DFT results

Sn on Ga's site near the interface of amorphous SiO2 on β-Ga2O3(-201), 2.6 Å into the β-Ga2O3 from interface 1 by HSE06 (remark: one site in one model; shallow levels aren't counted) -> stable charge across the gap of β-Ga2O3 1 e